Task: estimate the r²SCAN+rVV10 result for the band of the O-H stretch of weakly hydrogen-bonded OH bonded to Si (the higher in wavenumber of 2 such; 2 modes per cell) at the reacting site before the step O-H* + InMe3 → O-InMe2* + CH4 on α-cristobalite SiO2(101) slab bearing 4.9 single silanols (≡Si-OH) per square nanometer of surface (A_cell = 1.6 nm²) (remark: not checked against measurements).
Answer: IR intensity per cell from the dynamic dipole normal to the surface 8.9 km/mol

Q: What does r²SCAN+rVV10 give for the band of the bend of SiH bonded to Ge and two Si (2 modes per cell) at the reacting site after the step Br* + H* → HBr(g) (at two bonded surface atoms (Ge-Br and Ge-H)) on otherwise hydrogen-terminated Si(110) surface (A_cell = 1.3 nm²) (remark: not checked against measurements; the product may have lower forms)?
A: The IR intensity per cell from the dynamic dipole normal to the surface is 1.8 km/mol.

Task: estimate the DFT (PBEsol) result for the band of the bend of OH bonded to Ga and In (mixed with the bend of OH bonded to two Zn; the 3rd highest in wavenumber of 3 such; one mode per cell) at the reacting site before the step O-H* + O-AlMe2* → (O)2AlMe* + CH4 (earlier: AlMe3 monomer binds at O-H and loses Me as CH4) on amorphous InGaZnO4 with 6.9 OH per nm² (1.2 nm² cell) (remark: not checked against measurements; one small patch, and a learned potential made the glass; rough, from few k-points).
Answer: in-plane IR intensity per cell (x + y) 75 km/mol

Q: What does DFT (PBEsol) give for the band of the N-H stretch of hydrogen-bonded NH2 bonded to Si (the lower in wavenumber of 2 such; one mode per cell) at the reacting site before the step N-H* + N-Hf(NH2)3* → (N)2Hf(NH2)2* + NH3 (earlier: HfCl4 binds at N-H and loses Cl as HCl, then NH3 replaces the grafted group's Cl with NH2, releasing HCl (three times)) on β-Si3N4(0001) with 6.0 NH2 and 6.0 NH per nm² (1.5 nm² cell) (remark: not checked against measurements)?
A: The IR intensity per cell from the dynamic dipole normal to the surface is 37 km/mol.

Task: estimate the rev-vdW-DF2 result for the band of the symmetric Mo-C stretch of CH bonded to two C and Mo (mixed with the symmetric Mo-C stretch of CH bonded to two C and two Mo; one mode per cell) at the reacting site after the step C5H5* → C5H4* + H* (earlier: Cp is adsorbed alone) on bare Mo(110) surface (A_cell = 1.1 nm²) (remark: not checked against measurements; the product may have lower forms).
Answer: IR intensity per cell from the dynamic dipole normal to the surface 1.1 km/mol

Task: estimate the DFT (PBEsol) result for the band of the rock of CH3 bonded to C (mixed with the twist of CH2 bonded to C and Zn; the highest in wavenumber of 4 such; one mode per cell) at the reacting site after the step ZnEt2 → ZnEt* + Et* on bare Ru(0001) surface (A_cell = 1.0 nm²) (remark: not checked against measurements; the product may have lower forms).
Answer: IR intensity per cell from the dynamic dipole normal to the surface 0.0 km/mol

Task: estimate the DFT (PBEsol) result for the band of the bend of OH bonded to two Hf (the higher in wavenumber of 2 such; 2 modes per cell) at the reacting site before the step O-H* + Si2Cl6 → O-Si(SiCl3)Cl2* + HCl (SiCl3 = trichlorosilyl) on hydroxylated m-HfO2(-111) with 2.3 terminal and 2.3 bridging OH groups per nm² (A_cell = 1.3 nm²) (remark: not checked against measurements; rough, from few k-points).
Answer: in-plane IR intensity per cell (x + y) 220 km/mol